Within OFR2, Pd2AuTe6 (P-31m) is found to have a volume of 25 Å³ per atom.